Calculated properties

r2SCAN predicts that monoclinic Pt1 Sc2 Si2 [C2/m] has a volume of 17.3 Å³/atom.